First-principles data

Hf$_{0.5}$Zr$_{0.5}$O$_{2}$:Ce (Pca2₁, Ce on 12.5% of cation sites), stress-free, one quasi-random Hf14Zr14Ce4O64 cell
functional: DFT (r2SCAN)
remark: not checked against measurements
calculated band gap (counting any defect levels): 2.26 eV

NH$_{2}$-terminated AlN(0001) with NH$_{3}$ replacing NH$_{2}$ on one in four of the top Al atoms, C atom (bonded to 3 H and Ga; one of 3 alike) of intact adsorbed GaMe3, coverage 1.00 per nm²
functional: r²SCAN+rVV10
remark: the slab has an unscreened polarization field
shortest bond length C-H: 1.09 Å
longest bond length C-H: 1.10 Å
bond length C-Ga: 1.99 Å
height above the adsorbate-free surface's top heavy atom: 2.9 Å

alpha-quartz silicon(IV) oxide (space group P3$_{2}$21), $\mathrm{V_{O}}$–$\mathrm{C_{Si}}$ pair, charge -1, spin 1/2, about C1 symmetry, nucleus: Si with 3 O at 1.61 to 1.65 Å and 1 C at 1.87 Å, 1.87 Å from the atom with the most spin
functional: DD-PBE0 on HSE06 geometries
remark: the isotropic part lacks core polarization
isotropic ²⁹Si hyperfine coupling a: 77.6 MHz
axial ²⁹Si hyperfine coupling b (A∥ = a + 2b): -5.47 MHz

WF$_{5}$_ads on tungsten (110)
functional: rev-vdW-DF2
remark: this method missed its lab check
adsorption energy (negative if bound): -3.90 eV
formation energy (against W(s), HF(g) and H2(g)): -4.70 eV

the reaction CpH* → (Cp)* + H* on Ni/Si-terminated NiSi(111)
functional: harmonic transition-state theory on optB88-vdW//rev-vdW-DF2
remark: the same calculation in rev-vdW-DF2 missed its lab check on barriers
log10 of the forward rate constant in s⁻¹ (200 °C): 5.5
log10 of the forward rate constant in s⁻¹ (300 °C): 6.9
log10 of the forward rate constant in s⁻¹ (400 °C): 7.9
log10 of the backward rate constant in s⁻¹ (300 °C, per site at unit coverages): 2.4
log10 of the reaction probability per collision from the gas (300 °C): 0.0

vitreous Al$_{2}$O$_{3}$, reaction Al-O + H2 → Al-H + H-O of one molecule with one Al-O bond, at one 1.78 Å bond picked as typical, with the attacked Al bonded to 5 O, and the leaving O to 3 Al at angles of 129° and 136° to the bond
functional: rev-vdW-DF2 on r²SCAN+rVV10 geometries
remark: barely checked against measurements; a learned potential made the glass; other bonds change too; probably about 0.2 eV too low, to judge by coupled cluster on molecules; the search is unsure in glasses with a metal; the attacked bond doesn't fully break; a higher saddle may lie on the way
transition-state energy (relative to the free gas and the empty glass): 2.89 eV
activation barrier (from the molecule's lowest state beside the bond): 2.58 eV

amorphous-phase In$_{2}$O$_{3}$, O atom (neighbours In at 2.02 Å (which has 5 O), In at 2.15 Å (6 O), In at 2.17 Å (5 O)), defect-free, quenched sample 2
functional: DFT (r2SCAN)
remark: not checked against measurements; a learned potential made the glass
initial-state O 1s binding-energy shift (relative to its element's mean in the defect-free film): -0.09 eV

Mo(NH2)(HI) adsorbed on Mo/N-terminated β-Mo2N(001)
functional: rev-vdW-DF2
shortest bond from adsorbate Mo to surface Mo: 2.27 Å
shortest bond from adsorbate I to surface Mo: 3.30 Å
shortest bond from adsorbate N to surface Mo: 2.15 Å
Mo-I bond length within the adsorbate: 2.76 Å
I-H bond length within the adsorbate: 1.76 Å
Mo-N bond length within the adsorbate: 2.09 Å

polar orthorhombic (Pca21) HfO2 with Lu on 6.25% of the cation sites and compensating vacancies on 1.56% of the O sites, (001) film at 0% biaxial strain, one quasi-random Hf30Lu2O63 cell
functional: r²SCAN+rVV10
density: 10.437 g/cm³
effective polar phonon frequency: 308 cm-1

gaseous TaFCl2, name: dichlorofluorotantalum
functional: ωB97M-V//ωB97X-D3(BJ)
remark: a ground state's spin is unsure; spin-contaminated
Ta 5d share of the orbital emptied by vertical ionization: 67 %
Ta 6s share of the orbital emptied by vertical ionization: 28 %
root-mean-square radius of the orbital emptied by vertical ionization: 1.5 Å

CH$_{3}$CH(OH)CH$_{2}$NCH$_{2}$* ⟶ CH$_{3}$CH(O)CH$_{2}$NCH$_{2}$* + H* at the Ni-terminated (100) facet of δ-phase Ni$_{2}$Si (lattice constants b < a < c)
functional: r²SCAN+rVV10//rev-vdW-DF2
remark: not checked against measurements
reaction energy (each species adsorbed separately): -0.48 eV

a free-standing (110) film of 8 cation layers cut from monoclinic (P21/c) ZrO2, with 3 H2O taken up on each face per 39 Å² cell
functional: r²SCAN on r²SCAN+rVV10 geometries
remark: not checked against measurements
energy relative to the bulk monoclinic (P21/c) phase and free H2O at 0 K: -93.1 meV per cation